scalar-relativistic r2SCAN gives a free pair of neutral calcium and cadmium atoms (for the lowest-energy unrestricted determinant found) a ⟨S^2⟩ at 1.2 Å separation of 2.02, a ⟨S^2⟩ at 1.3 Å separation of 2.01, a ⟨S^2⟩ at 1.4 Å separation of 2.01, a ⟨S^2⟩ at 1.5 Å separation of 2.01, a ⟨S^2⟩ at 1.6 Å separation of 2.01 and a ⟨S^2⟩ at 1.8 Å separation of 2.01.
ωB97M-V//ωB97X-D3(BJ) predicts that bond scission of TeBr⁺ in vacuum leading to separated Te⁺ and Br (remark: not checked against measurements) has a ΔE_diss(0 K) of 2.42 eV.
transition-state theory on r2SCAN+rVV10 with PBEsol's prefactor predicts that one adsorbed Ru atom on an Ir(110) substrate (remark: this method missed its lab check on barriers; the program warned about an electronic state; functionals disagree on its spin; the slab's magnetism may be an artefact) has a per-path rate constant for hopping in the lowest-barrier direction at 25 °C of 0.00032 s⁻¹, a per-path rate constant for hopping in the lowest-barrier direction at 100 °C of 0.43 s⁻¹, a per-path rate constant for hopping in the lowest-barrier direction at 250 °C of 1600 s⁻¹ and a per-path rate constant for hopping in the lowest-barrier direction at 400 °C of 150000 s⁻¹.
r2SCAN+rVV10 gives the reaction Mg(C5H5)2(g) + NH2* → NH(MgC5H5)* + C5H6(g) (exchange with a surface group; the two bonds swap partners) at a surface Ga atom on H-precovered In0.25Ga0.75N(0001), reaction site excepted (θ(H) = 3/4, H adsorbed on a neighbouring Ga atom, in-plane cell area 1.11 nm²) (remark: one random arrangement of the alloy; the saddle covers only a later part of the step) a zero-point correction to the activation barrier (from an intermediate) of -0.08 eV and a ΔZPE of the transition state relative to the separated reactants of -0.04 eV.
rev-vdW-DF2//r2SCAN+rVV10 predicts that the etch step *WO2F + *F → WO2F2(g) (the W is an adatom, and takes F from the terrace) on W(110) with 3.5×10¹⁴ F/cm² on its terrace (A = 1.13 nm² per surface cell) (remark: not checked against measurements; other bonds change too) has a reaction energy with the separated products as the final state of 3.84 eV, a reaction energy to the adsorbed products, before desorption of -0.05 eV and an E_des of the gaseous product of 3.89 eV.
r2SCAN + spin-orbit coupling predicts that Tl2PdSr [Cmcm, orthorhombic] (relaxed using the r2SCAN functional, a the shortest axis and b the longest) has a vF (Fermi-surface average) of 5.98 ×10⁵ m/s.
DFT-PBEsol predicts that Al randomly substituted for Ni in AlNi [Pm-3m, cubic] (24% of Ni sites, equivalent to 11.8 per 100 total lattice sites) (remark: a cell changed shape, which a film might not allow) has an atomic RMSD from ideal lattice sites of 0.26 Å and a largest principal strain against the perfect crystal at equal volume (in any cell, uncertain by up to 2 points) of 5.9 %.
scalar-relativistic LDA gives a free pair of neutral arsenic and rubidium atoms (pair energy minus the sum of the isolated-atom energies, lowest state found) (remark: not checked against measurements) an energy relative to the separated atoms at R = 2.2 Å of 0.600 eV, an energy relative to the separated atoms at R = 2.4 Å of -0.339 eV, an energy relative to the separated atoms at R = 2.6 Å of -0.974 eV and an energy relative to the separated atoms at R = 2.8 Å of -1.344 eV.